In2Ga3As2Sb3 (R3m), on the lattice of In2Ga3P2Sb3 / GAM / density of states within about 0.2 eV of the Fermi level: 0.034 states/eV per atom